Simulation summary

- MgAu on 6H-SiC(0001): DFT (r2SCAN) interface energy 2.14 J/m²
- film of Fm-3m ScSb(100) on C2/m Ga2O3(100): r²SCAN+rVV10 (remark: this method failed a lab check: work of separation) work of separation 0.66 J/m²